{"compound": "H in an interstitial position in amorphous In-Ga-Sn-Zn oxide (In:Ga:Sn:Zn = 2:1:1:2)", "system": "S3 (145-atom structural model)", "method": "DD-PBE0 + transition-state theory with r²SCAN prefactors", "remark": "a learned potential made the glass; the activation energy is too high, to judge by measurements on In-Ga-Zn oxides", "log D (base 10, D in cm²/s) for the +1 charge state at 100 °C": -14.9, "log D (base 10, D in cm²/s) for the +1 charge state at 200 °C": -12.1, "log D (base 10, D in cm²/s) for the +1 charge state at 300 °C": -10.3, "log D (base 10, D in cm²/s) for the +1 charge state at 400 °C": -9.0}
{"compound": "transition state for the gas-phase ligand-exchange reaction GeH(CH3)3 + Al(CH3)3 → Ge(CH3)4 + AlH(CH3)2", "system": "on the singlet potential energy surface", "method": "ωB97X-D3(BJ)", "d(Ge–H) of the breaking bond [Å]": 1.83, "Ge–H Mayer BO (bond being broken)": 0.37, "d(Al–C) of the breaking bond [Å]": 2.06, "Al–C Mayer BO (bond being broken)": 0.70, "Ge···C separation in the nascent bond [Å]": 2.47, "Mayer's bond order for the nascent germanium-carbon bond": 0.39}
{"compound": "AlN (aluminum nitride)", "system": "B–Sc complex (B_Al–Sc_Al), charge -1, spin 1/2, about C1 symmetry, nucleus: Al with 4 N at 1.82 to 1.90 Å, 3.25 Å from the atom with the most spin", "method": "PBEsol on HSE06 geometries", "remark": "the isotropic part lacks core polarization", "²⁷Al Fermi contact coupling A_iso [MHz]": 60.8, "²⁷Al dipolar hyperfine coupling b (A∥ = a_iso + 2b) [MHz]": 1.39}
{"compound": "α-cristobalite SiO2(101) with 4.9 single silanols per nm²", "system": "band of the bend of OH bonded to Mg and Si (mixed with the motion of the slab's own bonds; one mode per cell) at the reacting site after the step Mg-O-H* + Hf(NMe2)4 → Mg-O-Hf(NMe2)3* + HNMe2 (earlier: MgCp2 binds at O-H and loses Cp as CpH, then H2O replaces the grafted group's Cp with OH, releasing CpH), 1.6 nm² cell", "method": "PBEsol", "remark": "not checked against measurements; the product may have lower forms; rough, from few k-points", "in-plane IR intensity per cell (x + y) [km/mol]": 34}
{"compound": "additional silver atom in an amorphous SiOCN matrix containing 11% hydrogen", "system": "charge state -1, EF at midgap, averaged over the lowest-energy site of each cell", "method": "PBEsol on r²SCAN geometries", "remark": "not checked against measurements; the glass is a bond-switching model", "E_sol vs. bulk Ag [eV]": 2.36, "E_sol (ref. free Ag atom) [eV]": -0.73}
{"compound": "Fe_2 on Si(111):CH3, one CH3 per outermost Si atom", "system": "lowest-lying isomer found, unreacted with the support", "method": "HSE06+D3(BJ)//r²SCAN+rVV10", "remark": "the same calculation in r2SCAN+rVV10 missed its lab check; an atom lies within the surface; the lowest form lies wholly beneath the top layer; the flat form isn't level", "average binding energy per atom of the supported cluster, free-atom reference (positive = bound) [eV]": 2.22}
{"compound": "clean InP(111)A-(2×2) surface", "system": "reaction H2O(g) → OH* + H* (dissociative adsorption; OH goes to the In atom and H to the P atom) at two bonded surface atoms (bare In and bare P), slab model with a 1.80 nm² lateral cell", "method": "rev-vdW-DF2//r²SCAN+rVV10", "remark": "r2SCAN+rVV10 missed its lab check on barriers", "activation energy from the adsorbed state [eV]": 1.06, "ETS relative to separated reactants [eV]": 0.63, "reverse activation barrier Ea(rev) [eV]": 0.79}
{"compound": "hydroxyl-terminated beta-Ga2O3 (010) surface carrying 5.8 OH/nm² at terminal sites and 5.8 OH/nm² at bridging sites", "system": "F atom (in F5W; bonded to W; accepting an H bond from O; one of 4 alike) of the adsorbed product of the step O-H* + WF6 → O-WF5* + HF, coverage 0.73 × 10¹⁴ cm⁻²", "method": "r²SCAN+rVV10", "remark": "the product may have lower forms", "F-W bond distance [Å]": 1.87, "acceptor···H separation in the H bond accepted from O–H [Å]": 1.93, "vertical offset Δz from the highest non-H atom of the pre-adsorption surface [Å]": 1.1}
{"compound": "bixbyite indium(III) oxide", "system": "Mg–vacancy complex (Mg_In–V_In), at In sites with 6 O neighbors (average 2.18 Å) and 6 O neighbors (average 2.19 Å), spin moment 4 μB in the +2 charge state and 3 μB in the +1 charge state", "method": "HISS", "remark": "the same atoms are lower as another defect; the host also self-traps holes; such values missed their lab check", "optical ionization energy (vertical) for hole detrapping from charge +2 [eV]": 2.21}
{"compound": "tetragonal (P42/nmc) Hf0.5Zr0.5O2 with Gd on 6.25% of the cation sites, Si on 3.12% of the cation sites and compensating vacancies on 1.56% of the O sites", "system": "stress-free, one quasi-random Zr15Hf14Gd2SiO63 cell", "method": "PBEsol", "remark": "the same calculation in r2SCAN+rVV10 missed its lab check", "mean static k value at fixed strain": 36.7, "smallest principal component of the clamped static dielectric tensor": 22.1, "intermediate principal component of the static permittivity tensor (clamped)": 43.0, "largest principal static relative permittivity ε^S": 45.1}
{"compound": "interstitial O near the interface of Al2SiO5 on GaN(0001)", "system": "0.4 Å into the amorphous Al2SiO5 from interface 2, the N face, (000-1), of GaN against Al2SiO5, bonded to 1 H + 1 N at charge 0, bonded to 2 Al at charge -2", "method": "r2SCAN", "remark": "one site in one model; shallow levels aren't counted; includes a wider rearrangement of the stack; the defect moves or rebonds away from this site", "q(EF = E_VBM), GaN [e]": 0.00, "favored charge state under n-type-limit conditions, EF = EC of GaN [e]": -2}
{"compound": "m-zirconium dioxide", "system": "Mg–Ti complex (Mg_Zr–Ti_Zr), charge -1, spin 1/2, about C1 symmetry, nucleus: O with 2 Zr at 2.01 to 2.04 Å and 1 Mg at 2.10 Å, 2.71 Å from the atom with the most spin", "method": "PBEsol on HSE06 geometries", "remark": "this charge is never the stable one", "¹⁷O hyperfine coupling (Axx + Ayy + Azz)/3 [MHz]": -6.37, "electron–nuclear dipolar coupling constant T for ¹⁷O (A∥ = A_iso + 2T) [MHz]": -14.0, "¹⁷O nuclear quadrupole coupling e²Qq/h [MHz]": 1.44, "Voronoi atomic spin population ρ [electrons]": 0.091}
{"compound": "aqueous Si(OH)2F-OSi(OH)3 + H3PO4 reaction (Si–O cleavage, SiO2 cluster model)", "system": "+1 explicit H2O, [etchant] = 1 M, associative route", "method": "PBE0-D3(BJ)/SMD//B3LYP-D4", "remark": "this method missed its lab check; in ωB97M-V/SMD it lies below a neighboring minimum, so is no barrier from that side", "free energy of the Si–O bond-forming transition state TS1 relative to the isolated reactants at 25 °C [kJ/mol]": 15.4}
{"compound": "ordered Ga0.5Al0.5Sb", "space_group": "P-4m2, tetragonal", "system": "Ti substitutional on Al, atomically ordered alloy", "method": "r²SCAN+rVV10 with HSE06 band edges", "remark": "spin-orbit coupling matters here, and is left out; less sure for a partly filled d or f shell; this method missed its lab check", "(+/0) charge transition level above the VBM [eV]": 0.31, "(+/0) charge transition level below the CBM [eV]": 0.78, "(0/−) charge transition level above the VBM [eV]": 0.85, "(0/−) charge transition level below the CBM [eV]": 0.24}
{"compound": "Ni3Si (trinickel silicide)", "space_group": "Pm-3m, cubic", "system": "Cl bound to the Si vacancy, Si vacancy creation plus Cl insertion beside 12 Ni, chemical potentials set by Cl2 gas and pure silicon", "method": "r2SCAN", "remark": "not checked against measurements", "solution energy without ZPE correction [eV]": 4.54, "zero-point-corrected energy of solution ΔE_sol [eV]": 4.55}
{"compound": "amorphous In-Ga-Zn-O (In:Ga:Zn = 5:1:6)", "system": "O atom (bonded to 2 In, 1 Ga and 1 Zn; 3.28 Å from the defect) at an O vacancy (charge 0; the missing O was bonded to 2 In and 2 Zn; nearest metals In at 1.6 Å, In at 1.9 Å, Zn at 2.3 Å, Zn at 2.7 Å and Zn at 2.9 Å)", "method": "HSE06 on r²SCAN geometries", "remark": "such values missed their lab check; a learned potential made the glass", "C_Q (e²qQ/h) of ¹⁷O [MHz]": 3.55}
{"compound": "cyclo[C(CC)CCHCHCH]* → CCHCHCHCCC* on the Al/Ru-terminated (110) surface of RuAl", "method": "harmonic transition-state theory on RPBE//rev-vdW-DF2", "log10 of the forward rate constant in s⁻¹ at 200 °C": 3.4, "log10 of the forward rate constant in s⁻¹ at 300 °C": 5.3, "log10 of the forward rate constant in s⁻¹ at 400 °C": 6.6, "log10(k_rev/s⁻¹) at 300 °C": 3.2}
{"compound": "amorphous In-Ga-Zn-O (In:Ga:Zn = 4:1:1)", "system": "In atom (bonded to 5 O; 3.61 Å from the defect) at an O vacancy (charge +2; the missing O was bonded to 4 In; nearest metals In at 2.0 Å, In at 2.6 Å, In at 2.6 Å, In at 2.7 Å and In at 3.6 Å)", "method": "HSE06 on r²SCAN geometries", "remark": "such values missed their lab check, which had only other elements; a learned potential made the glass; includes a lasting rearrangement of the glass; the sign means little, as η is near 1", "quadrupole coupling constant C_Q of ¹¹⁵In [MHz]": 84}
{"compound": "AbC CbA-derived PtSSe/HfS2 bilayer with the upper PtSSe layer translated by 5/12 of the long diagonal, Se-Pt-S from the bottom", "system": "commensurate cell strained to a common lattice, A/B/C lettering from the lowest plane up, upper case for anions, AbC AcB at a shift of 1/3", "method": "r²SCAN+rVV10", "remark": "not checked against measurements", "stacking energy with respect to AbC AcB [meV per unit cell]": 10.00, "interlayer distance between facing atomic planes [Å]": 3.174, "electrostatic potential jump from the vacuum below to the vacuum above [mV]": -725.5}
{"compound": "a-GaZnO (Ga:Zn = 2:1)", "system": "O atom (bonded to 2 Ga and 1 Zn; 2.95 Å from the defect) at an O vacancy (charge +2; the missing O was bonded to 3 Ga; nearest metals Ga at 2.3 Å, Ga at 2.4 Å, Ga at 2.7 Å, Zn at 2.9 Å and Ga at 3.1 Å)", "method": "r2SCAN", "remark": "such values missed their lab check; a learned potential made the glass; includes a lasting rearrangement of the glass", "C_Q (e²qQ/h) of ¹⁷O [MHz]": 5.46, "electric field gradient asymmetry parameter": 0.59}
{"compound": "a-InGaZnO4 at a low density of 4.75 g/cm³", "system": "O atom (bonded to 1 In, 1 Ga and 2 Zn; 2.64 Å from the defect) at an O vacancy holding one H (charge -1; as H on metal; the missing O was bonded to 2 In, 1 Ga and 1 Zn; nearest metals In at 1.7 Å, Ga at 2.0 Å, In at 2.4 Å, Zn at 2.7 Å and Zn at 3.4 Å)", "method": "r2SCAN", "remark": "not checked against measurements; a learned potential made the glass; it may ionize in a larger cell; metals trap two of the electrons, and in HSE06 such forms are almost never as stable as charge +1; without the cell's charged background, about 0.2 eV higher per unit of positive charge; with the core hole its sign may differ", "initial-state ΔBE(O 1s) vs. the O mean in the defect-free film [eV]": 0.49, "initial-state O 1s core-level binding energy shift relative to the same atom in the defect-free structure [eV]": 0.11}
{"compound": "an extra Sc atom in amorphous sp²-bonded BN", "system": "mean over cells' lowest sites", "method": "DD-PBE0 on r²SCAN geometries", "remark": "not checked against measurements; the glass is a bond-switching model; charge or spin leaves the guest in some cells; the guest binds to a flaw of the glass in some cells; this method may prefer other sites", "(3+/2+) charge transition level above the VBM [eV]": 0.51}
{"compound": "a-InGaO (In:Ga = 1:2)", "system": "O atom (bonded to 2 In and 1 Ga; to 1 In and 2 Ga without the defect; 3.31 Å from the defect) at an O vacancy (charge +2; the missing O was bonded to 3 In and 1 Ga; nearest metals Ga at 2.3 Å, In at 2.3 Å, In at 2.4 Å, In at 2.7 Å and Ga at 2.9 Å)", "method": "HSE06 on r²SCAN geometries", "remark": "such values missed their lab check; a learned potential made the glass", "C_Q (e²qQ/h) of ¹⁷O [MHz]": 3.10}
{"compound": "ordered In0.25Al0.75P", "space_group": "P-43m, cubic", "system": "Rh substitutional on In, atomically ordered alloy", "method": "HSE06", "remark": "a charge may not be stable", "max. stable charge state q [e]": 2, "lowest charge state that is stable [e]": -2}